First-principles data

PBEsol run on Fe2PtPd [Pmmm] finished: lattice parameter along the a axis = 2.679 Å, b-axis lattice constant = 3.707 Å, c = 5.362 Å, theoretical density = 12.88 g/cm³, average nearest-neighbor distance = 2.648 Å, min. internuclear distance = 2.645 Å